Computed values

Crystal, Space group, Functional, Heat of formation [eV per atom]
monoclinic Zr2V3Ge4, "P21/c, #14", r2SCAN meta-GGA, -0.67
tetragonal SrMg2PtIn, "I4mm, #107", r2SCAN meta-GGA, -0.59
Hf3Au4Sn4, I-42m, r2SCAN meta-GGA, -0.43
tetragonal Ti2NbMn3, "P4/mmm, #123", r2SCAN meta-GGA, -0.08